{"formula": "wurtzite GaN", "sg": "P63mc", "case": "interstitial Be, in the lowest form on its migration path", "xc": "DFT-PBEsol", "remark": "a rival form or path lies close; not checked against measurements", "lowest principal elastic dipole moment at charge +2 and EF = Ev (positive sign: defect expands the lattice) [eV]": 8.7, "intermediate principal value of the elastic dipole tensor (positive = expansive) for charge state +2, Fermi level at the VBM [eV]": 9.1, "elastic dipole tensor, max. principal value (q = +2, EF at VBM, > 0 for expansion) [eV]": 9.1}